formula & space group & theory & formation energy [eV per atom] \\
\hline
monoclinic Ca2Co3Cu3La3Li & No. 5 & PBEsol & 0.03 \\
rhombohedral CdInSbTe & No. 160 & PET-OMat-S (machine-learned potential) & -0.27 \\